formula & space group & functional & result \\
\hline
La$_3$Al$_9$Ge$_2$ & No. 71 & r2SCAN meta-GGA & bulk resistivity times mean free path along the axis where the product is largest 24.5 ×10⁻¹⁶ Ω m² \\
FrBi$_2$F$_7$ & No. 65 & r2SCAN shifted to the HSE06 gap & refractive index n$_a$ at 589 nm 1.69; refractive index n$_b$ at 589 nm 1.71; refractive index for 589 nm light polarised parallel to the c-axis 1.74 \\